When Ba2Pd3ZnGe4 (space group P-4m2) is calculated with r2SCAN, the quadrupole coupling size (Zn) is 0.685 MHz and the highest NQR line (Zn) is 0.206 MHz.
We ran r2SCAN on EuAl2Si2O8 (space group P-3) and found that its site moments (Eu) is 6.83 μB.
We ran r2SCAN on Rb2CuAgH4 (space group Fddd) and found that its nearest neighbours (Cu–H) is 1.69 Å, its nearest neighbours (Ag–H) is 1.94 Å and its nearest neighbours (Rb–H) is 3.10 Å.
When FeCoGe4 (space group Cmmm) is calculated with r2SCAN, the permittivity at 633 nm (ε1) is 21 and the permittivity at 633 nm (ε2) is 11.
We ran r2SCAN shifted to the HSE06 gap + SOC on TlHIBr (space group R3m) and found that its onset of direct absorption at 1 per μm is 3.69 eV, its computed onset above band gap is 0.18 eV, its onset of direct absorption at 10 per μm is 3.94 eV, its direct absorption at 589 nm is 0.00 per μm and its efficiency of an ideal solar cell 0.5 μm thick by direct absorption is 0.5 %.
When ScPtIn4 (space group Cmcm) is calculated with r2SCAN, the reflectance (450 nm) is 64 %, the reflectance (550 nm) is 64 %, the reflectance (633 nm) is 63 % and the reflectance (650 nm) is 63 %.
When RbLi2BiI6 (space group R-3) is calculated with r2SCAN shifted to the HSE06 gap + SOC, the refractive index at long wavelengths is 2.15, the electronic permittivity is 4.62, the refractive index at 589 nm is 2.41, the birefringence at long wavelengths is 0.093, the birefringence at 589 nm is 0.172 and the onset of direct absorption at 1 per μm is 2.65 eV.
We ran r2SCAN+rVV10 on Pb2ReF8 (space group P-1) and found that its computed least direct gap is 2.59 eV and its computed band gap with spin-orbit coupling is 2.17 eV.
When CaMnNiGe2 (space group I-4m2) is calculated with r2SCAN, the largest spin moment within a sphere is 3.44 μB.
We ran r2SCAN on HfZr2Zn2 (space group P4/mbm) and found that its quadrupole coupling size (Zr) is 25.1 MHz, its highest NQR line (Zr) is 7.16 MHz, its field gradient Vzz (Zn) is 5.06 ×10²¹ V/m², its field gradient's asymmetry (Zn) is 0.05, its quadrupole coupling size (Zn) is 14.9 MHz and its highest NQR line (Zn) is 4.48 MHz.
When Tl2CuHgBr6 (space group C2/m) is calculated with r2SCAN+rVV10, the sizes of spin moments (with spin-orbit coupling, Cu) is 0.45 μB.
We ran r2SCAN+U on MgV4O10 (space group Amm2) and found that its electron effective mass is 5.70 m_e.